PBEsol on HSE06 geometries gives the Ca–Ge complex (Ca_Y–Ge_Y) in cubic yttrium oxide (charge +2, spin 1, on the Y site with 6 O at a mean 2.28 Å and the Y site with 6 O at a mean 2.28 Å, about C1 symmetry, nucleus: Y with 6 O at 2.20 to 2.46 Å, 4.7 Å from the atom with the most spin) (remark: the isotropic part lacks core polarization) an isotropic ⁸⁹Y hyperfine coupling a of 3.39 MHz and an axial ⁸⁹Y hyperfine coupling b (A∥ = a + 2b) of 0.07 MHz.